Compound; Symmetry; System; Theory; Surface energy [J m-2]
Co2BaGeSi (001) surface; I4mm; alternative termination, non-spin-polarized; r2SCAN; 1.0